Calculated properties

Calculations on the gas-phase reaction Os(PF3)4 → Os(PF3)3 + PF3 with PBE0-D3(BJ) yield an Os-P bond length to the leaving ligand in the reactant of 2.237 angstrom, an overall Wiberg-Mayer bond order between the leaving ligand and the rest of the complex of 0.78, a k_rel (relaxed force constant) of the bond undergoing dissociation of 236 N/m, a q_Bader(leaving ligand) in the reactant of 0.02 e and a bond snapping energy (electronic, unrelaxed fragments) of 265 kJ mol⁻¹.